Computed values

- rhombohedral Sn2Si2CGe3 (No. 160), ε_biax = -3% in the (0001) plane: PET-MAD-S 1.6 (machine-learned potential) E(ε) − E(0) 19.77 meV per atom, average in-plane stress (tensile positive) -5.134 GPa
- SnPt2Se6, 2D sheet, strained +2% along both in-plane axes: GGA-PBEsol E(ε) − E(0) 8.474 meV per atom, average in-plane stress (tensile positive) 1.663 N/m
- monoclinic GaB3N2P2 (No. 8), ε_biax = +2% in the (001) plane: PBE+D3(BJ) (remark: doubtful) E(ε) − E(0) 8.419 meV per atom
- rhombohedral SnSi3 (No. 160), uniaxial strain ε = +0.5% along [11-20]: AM05 E(ε) − E(0) 0.227 meV per atom, uniaxial stress (+ tensile, − compressive) 0.600 GPa
- rhombohedral MgZnO2 (No. 160), ε_biax = -2% in the (10-10) plane: PET-MAD-S 1.6 (machine-learned potential) E(ε) − E(0) 5.927 meV per atom, average in-plane stress (tensile positive) -3.973 GPa
- perovskite Ti3AlN, uniaxial strain ε = +1.5% along [110]: RPBE E(ε) − E(0) 0.710 meV per atom, uniaxial stress (+ tensile, − compressive) 1.284 GPa
- monoclinic CdHg2Zn3O6 (No. 8), ε_biax = +1.5% in the (100) plane: DFT-LDA E(ε) − E(0) 2.096 meV per atom, average in-plane stress (tensile positive) 1.637 GPa
- Al2PAs (R3m), +3.6% biaxial strain in the (0001) plane: PET-OMat-S (machine-learned potential) E(ε) − E(0) 28.07 meV per atom, average in-plane stress (tensile positive) 5.349 GPa
- MoSeTe, 2D sheet, strained +3% along both in-plane axes: Stillinger-Weber (force field) E(ε) − E(0) 20.96 meV per atom, average in-plane stress (tensile positive) 3.071 N/m
- KCaCO3F (P-6m2), +2% biaxial strain in the (0001) plane: PET-MAD-S 1.6 (machine-learned potential) E(ε) − E(0) 4.465 meV per atom, average in-plane stress (tensile positive) 2.418 GPa
- Zn2SnGeO6 (R3), -0.75% biaxial strain in the (0001) plane: r²SCAN (remark: doubtful: it includes the strain energy of another functional's geometry) E(ε) − E(0) -4.167 meV per atom
- orthorhombic LiInSe2, ε_biax = -1% in the (010) plane: CHGNet 0.3.0 (machine-learned potential) E(ε) − E(0) 0.349 meV per atom, average in-plane stress (tensile positive) -0.208 GPa
- monoclinic SnSi3O8 (No. 5), -3.6% equibiaxial strain in (001), other strain components zero: rigid-ion Morse (force field) E(ε) − E(0) 4.649 meV per atom, average in-plane stress (tensile positive) -1.547 GPa
- Si7C3 (R3m), +0.75% biaxial strain in the (0001) plane: BLYP (remark: doubtful) E(ε) − E(0) 0.906 meV per atom
- WMoSTe3 (P3m1), +2.4% biaxial strain in the (0001) plane, other dimensions held: rev-vdW-DF2 E(ε) − E(0) 13.72 meV per atom, average in-plane stress (tensile positive) 3.786 GPa
- Cs2Au2Br3Cl3 (Fmm2), -1.2% biaxial strain in the (100) plane: GGA-PBE (remark: doubtful) E(ε) − E(0) 0.853 meV per atom